First-principles data

Formula, Symmetry, Case, Theory, Remark, Result
Ba2CaFeO6, Fm-3m, "(110) surface, 11.5 Å film", LDA, -, WF 4.99 eV
trigonal Cd4Hg2S5Se, "P3m1, #156", "Al_Hg center (next to 1 S and 3 Se), substituted fraction x = 1/6", LDA, -, calculated largest energy gap near the Fermi level 0.297 eV; calculated electronic gap between occupied and empty levels 0.000 eV
monoclinic PtNi3Si4, "P2_1/m, #11", -, r2SCAN, -, mean atomic volume 12.7 Å^3/atom
hexagonal WAl5, "P6_322, #182", "Cr_W center, substituted fraction x = 1/6", HSE06, -, DOS within ~0.4 eV of EF 0.157 states/eV per atom
Ca2Pd2Cu, Fdd2, "(100) surface, 7.2 Å film", SevenNet-0 (machine-learned potential), -, γ_surf 0.83 J m⁻²
orthorhombic ordered Sc0.2Al0.8N, "Immm, #71", -, HSE06, -, hole effective mass (harmonic mean over directions) 0.494 m0
tetragonal Ti6MoCu, "I4/mmm, #139", -, r²SCAN+SOC, doubtful: it includes the strain energy of another functional's geometry, E_f -0.04 eV per atom
hexagonal La2Pt8NiPd, "P-6m2, #187", -, r2SCAN, -, "DOS within ~0.4 eV of EF 0.691 states/eV per atom; modulus of rigidity (Hill average) 74.24 GPa; Hill-averaged Young's modulus 196.6 GPa; enthalpy of mixing ΔH_mix from the P6/mmm end members LaPt4Ni and LaPt4Pd 17.91 meV atom⁻¹; VRH Poisson's ratio 0.324; speed of sound (longitudinal, polycrystalline) 4.329 km s⁻¹"
IrAuSn4, P4/mmm, "(101) surface, 15.0 Å film", HSE06, -, calculated bandgap 0.00 eV
M-type LuTaO4, "C2/c, #15", "Li_Ta center, substituted fraction x = 1/4", r²SCAN+rVV10, -, substitution energy E_sub 12.55 eV
WCrB2, I41md, "(110) surface, 6.4 Å film", r2SCAN, -, calculated bandgap 0.00 eV
tetragonal Fe3Pd2, "P4/mmm, #123", -, PBEsol, -, C13 165.5 GPa; C33 269.0 GPa; C44 106.0 GPa; largest atomic spin magnetic moment 2.951 μ_B; VRH Poisson's ratio 0.319
tetragonal ordered In0.75Ga0.25N, "P-4m2, #115", "neutral N_i center, 32 atoms/cell", r²SCAN+rVV10, -, net μ_spin per cell 1.074 μ_B; largest atomic spin magnetic moment 0.274 μ_B
rhombohedral Mg15CdGe8O32, "R-3m, #166", -, PBEsol, -, calculated largest energy gap near the Fermi level 2.700 eV; calculated electronic gap between occupied and empty levels 2.700 eV
Rh2CuGe, Fm-3m, "Fe substituting for Rh, 1 in 16", r²SCAN+rVV10, -, DOS spin polarization near EF -20.19 %; net μ_spin per cell 3.039 μ_B; largest atomic spin magnetic moment 3.015 μ_B
SbS2, -, "Se_S center (next to 1 Sb) in a sheet, substituted fraction x = 1/20", LDA, doubtful: it includes the strain energy of another functional's geometry, substitution energy E_sub 0.80 eV